[HSE06+D3(BJ)] In₂Br₃I₃ (P6̄), at 3 GPa: calculated minimum vertical band gap = 2.405 eV
[DFT-r2SCAN] Lu₂W₂C₃ (C2/m): ΔEf = -0.46 eV atom⁻¹
[DFT-HSE06] BeCu2SnS4 (I-42m): calculated Eg = 1.21 eV
[DFT-PBEsol] Ta₃Ni₄ (I4/mmm), +0.8% biaxial strain in the (110) plane: cell volume per atom = 13.6 Å3/atom